Simulation summary

## CdNp4O12 in P-1, No. 2
r²SCAN results
hole eff. mass (8° from [111]): 9.6 m0
hole eff. mass (12° from [11−1]): 15 m0
hole eff. mass (13° from [1−10]): 37 m0

## Na3V3O8 in C2/m, No. 12
r2SCAN+U results
a-axis hole effective mass: 5.5 m0
hole effective mass along [010]: 13 m0

## C11H9NO4 in P21
r2SCAN+rVV10 results
hole effective mass mh* at 4° from [001]: 4.3 m0
hole effective mass at 4° from the normal to the bc plane: 8.9 m0
hole effective mass along [010]: 18 m0

## orthorhombic Fe2Mo3O12
r2SCAN+U results
hole effective mass along [010]: 15 m0
m*h,∥c: 40 m0

## K3PrHo2Te6 in C2/m, No. 12
r2SCAN+rVV10 results
a-axis hole effective mass: 0.38 m0
hole effective mass along [010]: 0.38 m0
mh* (⊥ ab plane): 2.2 m0

## RbBrCl in I4/mmm, No. 139
r2SCAN+rVV10 results
hole effective mass in the ab plane: 5.6 m0
m*h,∥c: 1.1 m0

## CuP3O8 in C2/m, No. 12
r²SCAN results
hole effective mass along [010]: 8.2 m0
hole eff. mass (11° from [101]): 28 m0

## Mg4SnSe6 in Cc
r2SCAN+rVV10 results
effective mass of holes at 4° to the a-axis: 1.7 m0
hole effective mass along [010]: 2.5 m0
hole effective mass mh* at 4° from the (001) normal: 3.1 m0

## SrLaAuTe3 in Cmcm, No. 63
r2SCAN+rVV10 results
a-axis hole effective mass: 0.35 m0
m*h,∥c: 0.79 m0
hole effective mass along [010]: 1.3 m0

## Ga2SnSe4 in Cccm
r2SCAN+rVV10 results
m*h,∥c: 0.27 m0
hole effective mass along [010]: 0.40 m0
a-axis hole effective mass: 2.7 m0

## Rb2RuCl4F2 in C2/m, No. 12
r2SCAN+rVV10 results
mh* (⊥ ab plane): 2.1 m0
hole effective mass along [010]: 2.1 m0

## Ba3H2As4O14 in C2/c, No. 15
r²SCAN results
effective mass of holes at 13° to the a-axis: 20 m0
hole effective mass mh* at 13° from the (001) normal: 40 m0
hole effective mass along [010]: 43 m0

## CsMg2In2Cl7 in R32, No. 155
r2SCAN+rVV10 results
hole effective mass in the ab plane: 2.8 m0
m*h,∥c: 2.0 m0

## C20H11ClN2O2 in P-1, No. 2
r2SCAN+rVV10 results
mh* (3° from b): 1.9 m0
hole effective mass at 23° from the normal to the bc plane: 14 m0
hole eff. mass (16° from [10−1]): 22 m0

## Ca2FeTeO6 in P-1, No. 2
r2SCAN+U results
hole effective mass at 21° from the normal to the ac plane: 21 m0
hole effective mass at 27° from the normal to the bc plane: 28 m0
hole eff. mass (22° from [101]): 40 m0

## CsRbSrF4 in I4mm, No. 107
r²SCAN results
m*h,∥c: 42 m0